At the r²SCAN level, AlGaInSb₃ in I4mm shows a density ρ of 5.870 g/cm3, an average distance from each atom to its closest neighbor of 2.748 Å, a lattice parameter along the a axis of 3.924 Å, a cell parameter along the c axis of 21.19 Å and an average distance from the Sb site to its 5 nearest neighbors of 2.860 Å.
At the GFN1-xTB (tight binding) level, Al₆BP₇ in R3m shows a mean atomic volume of 20 Å³ per atom.
According to LAK, Ba₂SH₂ in I4/mmm (remark: doubtful) has a hole eff. mass (directional harmonic avg.) of 2.357 m₀.
At the GGA-PBEsol level, WVZr in Imma (under uniaxial strain of +1.2% in the [001] direction) shows a mean atomic volume of 17 Å³ per atom.
According to GGA-PBEsol, Ga₂AuAgS₄ in P222₁ has a calculated lowest direct bandgap of 0.388 eV.
At the GGA-PBEsol level, BiMn₂Na₃O₆ in C2 (+0.75% equibiaxial strain in (001)) shows a conduction-band effective mass of 1.55 m₀.
At the HSEsol level, tetragonal silver gallium sulfide (under uniaxial strain of +2% in the [100] direction) shows a calculated bandgap of 2.1 eV. In the lab, unstrained AgGaS2 (chalcopyrite, I-42d) shows a band gap of 2.7 eV (298 K).
According to HSE, ordered Mg₀.₅Cd₀.₂₅Zn₀.₂₅Te in Pm has an average distance from the Cd site to its 4 nearest neighbors of 2.830 Å.
According to r²SCAN, PtCo₄Mn in P2/m (under uniaxial strain of +4.5% in the [100] direction) has a calculated bandgap of 0.0 eV.
At the SevenNet-l3i5 (machine-learned potential) level, TiGa7 in Fm-3m shows an aggregate compressional wave velocity V_P of 3.571 km/s, an isotropic aggregate V_S of 0.993 km/s and an elastic-constant Debye temperature T_D of 130.6 K.
At the GFN1-xTB (tight binding) level, In5GaP6 in P3m1 (+1% biaxial strain in the (0001) plane) shows a strain energy per atom of 2.024 meV atom⁻¹ and an average of the two in-plane principal stresses (tension taken as positive) of 1.243 GPa.
At the LDA level, C₉H₉ClN₂O₂ in P1̄ shows a calculated lowest direct bandgap of 2.450 eV.
According to HSE, MnAgCuCa₂O₂S₂ in I4̄m2 has a magnetic moment per atom of 0.5 μB per atom.
According to GGA-PBEsol, Y₄AsSb₂Se in P2/m has a mean atomic volume of 26 Å³ per atom.
At the HSE level, CdCu₂GeSe₂Te₂ in Fmm2 (under uniaxial strain of -0.8% in the [100] direction) (remark: doubtful) shows a calculated lowest direct bandgap of 0.599 eV.
At the MGGAC level, Ta3W in Immm (+3.6% shear strain between [100] and [010]) shows a calculated bandgap of 0.0 eV.
At the mBEEF level, V3Pd2Pt in P4/mmm (+2.4% uniaxial strain along [110]) shows a density of states N(E) averaged over approximately E_F ± 0.2 eV of 0.753 states/eV per atom.
At the GGA-PBEsol level, GaCe in Cmcm (+2% biaxial (001) strain at constant perpendicular cell length) shows an average distance from each atom to its closest neighbor of 2.847 Å, a min. Ga–1NN distance of 2.596 Å and a largest Ga–ligand distance in the first coordination shell of 2.596 Å.
At the PET-OMAD-S (machine-learned potential) level, ordered Sn₀.₈₇₅Si₀.₁₂₅ in Cm shows a heat of formation of 0.1 eV/atom.
According to HSE, In₃MgSr₂ in Cm has a calculated bandgap of 0.0 eV.
At the GGA-PBEsol level, Co₃Mn in P6₃/mmc (+1% equibiaxial strain in (0001)) shows a mean atomic volume of 10 Å³ per atom.
According to PET-OMAD-S (machine-learned potential), ordered Cd₀.₅Hg₁.₅PbSiP₄ in C2 (remark: without LO-TO splitting) has a highest phonon wavenumber at q = 0 (without LO–TO splitting) of 483 cm-1.
At the SCAN level, AlPt₂Ti in P4/mmm shows a density of states N(E) averaged over approximately E_F ± 0.2 eV of 0.607 states/eV per atom and an average Fermi velocity of 3.891 10⁵ m/s.
According to SevenNet-l3i5 (machine-learned potential), AlNiCoNb in P4̄3m has a frequency of the highest optical mode at Γ in the computed cell of 290.6 cm-1 and an energy relative to the ordered F4̄3m structure of -12.75 meV atom⁻¹.
According to PET-MAD-S 1.6 (machine-learned potential), Al₃In₃PSb₅ in Pmm2 (remark: doubtful: it relaxed to a cell whose proportions differ from the given one's by over 8%) has a softest optical mode frequency at q = 0 (negative if unstable) of 39.16 cm-1.
According to PET-MAD-S 1.6 (machine-learned potential), M'-type lutetium tantalate (+1% equibiaxial strain in (100)) has a strain energy per atom of 1.752 meV atom⁻¹ and an average of the two in-plane principal stresses (tension taken as positive) of 2.401 GPa.
According to r²SCAN, NiSeTe in P2₁3 (at 2.5 GPa) (remark: doubtful: the k-mesh, or the interpolation on it, may be too coarse) has an average distance from each atom to its closest neighbor of 2.512 Å, a min. Ni–1NN distance of 2.482 Å and a largest Ni–ligand distance in the first coordination shell of 2.572 Å.
At the rVV10 level, TiV₄SSe₉ in P3m1 shows a B_0 of 36 GPa.
According to HSE, MgCaSr₂Cl₈ in Immm has a mean atomic volume of 29 Å³ per atom.
At the r²SCAN level, CdSn₂PbTe₄ in Pmm2 shows a heat of formation of -0.3 eV/atom.
At the r²SCAN level, SnPb₂MgS₄ in C2/m shows a hole eff. mass (directional harmonic avg.) of 0.265 m₀, a modulus of rigidity (Hill average) of 31.17 GPa, a Young's modulus E in the Hill approximation of 79.03 GPa, a Poisson's ratio ν_H in the Hill approximation of 0.268 and an aggregate compressional wave velocity V_P of 4.069 km/s.
At the TPSS level, In₂KTlO₂ in Cm shows a density of states N(E) averaged over approximately E_F ± 0.2 eV of 0.118 states/eV per atom.